Simulation summary

With GGA-PBEsol, we obtain for a neutral missing calcium atom (VCa) (site 1 of 3) in ordered Sr<sub>0.375</sub>Ca<sub>0.625</sub> (space group R-3m, no. 166) (32-atom supercell, Ca-rich conditions) a ΔE<sub>f</sub> of 1.27 eV.

Calculations on the (110) surface of NaBaHgBi (space group F-43m) (14.1 Å film) with HISS+SOC yield a calculated smallest direct gap of 0.668 eV.

With r2SCAN+D3(BJ), we obtain for Ga2S2Te (space group I41md) a calculated largest energy gap near the Fermi level of 2.474 eV and a calculated energy gap between occupied and unoccupied states of 2.474 eV.

Calculations on LaBi<sub>2</sub>Sc<sub>3</sub>O<sub>9</sub> (space group Cm, no. 8) with mBJ yield an orientationally averaged effective hole mass (harmonic average) of 1.570 m0.